Calculated properties

Q: What does HISS give for the (001) face of RuNbO4 in P-421m (11.5 Å thin film) (remark: doubtful)?
A: The theoretical band gap is 0.77 eV.

Q: What does DFT-r2SCAN give for Ta substituting for In in wurtzite InAs in P63mc (4.17% Ta)?
A: The lattice constant a is 4.308 Å, the lattice constant c is 7.085 Å, the mean distance from the doped site to its 4 nearest neighbours is 2.539 Å and the change in volume per atom is -0.059 %.